crystal  space group  method  volume [Å³ per atom]
hexagonal La3FeAl3Ge2  P-62m, No. 189  r²SCAN  22.5
Ba6AlSb2  P-62m  r2SCAN+rVV10  42.4